When a surface W atom (bonded to 10 W, and to C of the adsorbate; level with the adsorbate-free surface's top heavy atom) beside intact adsorbed CO2 on clean W(110) (coverage 0.88 per nm²) is calculated with r2SCAN+rVV10 (remark: at best metastable, as a reacted form is lower), the minimum bond distance r$_{min}$(W–W) is 2.68 Å, the longest W–W bond is 3.36 Å and the W–C bond length to the adsorbate is 2.10 Å.